Simulation summary

ZnCuRh2Sc4 (R-3m), neutral vacancy on the Zn sublattice, 32-site supercell by r2SCAN+D3(BJ) → density of electronic states g(E) within roughly 0.4 eV on either side of the Fermi level 0.618 states/eV per atom